DFT results

Calculations on CdZn$_3$O$_4$ in Amm2 with MACE-MPA-0 (machine-learned potential) yield a formation energy per atom of -1.42 eV atom⁻¹.

With PBE, we obtain for Sn2Ge2Se3Te in Pmmm a formation energy per atom of -0.23 eV atom⁻¹.

With LDA, we obtain for Mn2SnTiO6 in R3 (remark: doubtful: it includes the strain energy of another functional's geometry) a formation energy per atom of -2.30 eV atom⁻¹.

With PBEsol, we obtain for PtNiRu$_2$ in C2/m a formation energy per atom of 0.10 eV atom⁻¹.

Calculations on TiHfCN in P4/mmm with PET-OMAD-S (machine-learned potential) yield a formation energy per atom of -1.49 eV atom⁻¹.

In experiments on TaC (Fm-3m), the formation enthalpy is -143.6 kJ/mol, or -0.7442 eV/atom (298 K). With revPBE, we obtain for rock salt TaC a formation energy per atom of -0.68 eV atom⁻¹.

With SCAN, we obtain for In$_4$SiO$_8$ in C2/m (remark: doubtful: it includes the strain energy of another functional's geometry) a formation energy per atom of -1.93 eV atom⁻¹.

With r2SCAN, we obtain for WSbO$_5$ in Pnma (remark: doubtful: it includes the strain energy of another functional's geometry) a formation energy per atom of -1.66 eV atom⁻¹.

With PBE+U, we obtain for SrP$_2$Cr$_2$O$_8$ in P1 a formation energy per atom of -2.71 eV atom⁻¹.

Calculations on WPt6Al6 in Cm with r2SCAN (remark: doubtful: it includes the strain energy of another functional's geometry) yield a formation energy per atom of -0.68 eV atom⁻¹.

Calculations on GaAl2P2Sb in P3m1 with PBE yield a formation energy per atom of -0.36 eV atom⁻¹.

Calculations on SrSnSe$_3$ in Pnma with PBE yield a formation energy per atom of -0.93 eV atom⁻¹.

Calculations on W$_3$MoS$_2$Te$_6$ in Pm with PBE+D3(BJ) yield a formation energy per atom of -0.31 eV atom⁻¹.

Calculations on RuIrNi$_2$Si$_8$ in P4/mmm with PBE yield a formation energy per atom of -0.40 eV atom⁻¹.

With PET-OMAD-S+D3(BJ) (machine-learned potential), we obtain for Y2ScInN4 in Cm a formation energy per atom of -1.51 eV atom⁻¹.

With r2SCAN, we obtain for Li$_2$SbAsO$_6$ in R-3 (R-3 order with 0% unlike pairs) a formation energy per atom of -1.80 eV atom⁻¹.